tetragonal LaFeCoSi₂ in No. 119
functional: r²SCAN
net spin moment: 0.00 μB/atom

NbMn6Ge6 in P6/mmm
functional: r²SCAN
average volume per atom: 13.9 Å³/atom